First-principles data

Compound	Space group	experiment	Theory	Result
tetragonal Zr-Au compound ZrAu2	I4/mmm	-	revPBE+D3	magnetic moment per atom 0.00 μ_B/atom
cubic Bi4Ge3O12	I-43d	band gap = 4.1 eV (eulytite, 298 K, approximate value)	PBE0	theoretical energy gap 5.71 eV